reaction Ir(C2H4)2(Cp)* + O* → Ir(cyclo[CCHCHCHCH])(C2H4)2* + OH* on Ir(100); harmonic transition-state theory on r2SCAN+rVV10//rev-vdW-DF2 (remark: the same calculation in rev-vdW-DF2 missed its lab check on barriers; a lower minimum lies just before the saddle; DFT didn't follow the whole path); lg(k_f/s⁻¹) at 200 °C, site-normalised, unit coverages: 11.6; lg(k_f/s⁻¹) at 300 °C, site-normalised, unit coverages: 11.7; lg(k_f/s⁻¹) at 400 °C, site-normalised, unit coverages: 11.8
O2_ad → 2 O_ad on Ru(0001) with a preadsorbed Cl layer of 5.9 atoms nm⁻², 1.02 nm² cell; harmonic transition-state theory on RPBE//rev-vdW-DF2; log10 k_fwd (s⁻¹) at 200 °C: 12.6; log10 k_fwd (s⁻¹) at 300 °C: 12.7; log10 k_fwd (s⁻¹) at 400 °C: 12.8; common logarithm of the rate constant of the back reaction in s⁻¹ per site, at 300 °C and unit coverages: -14.8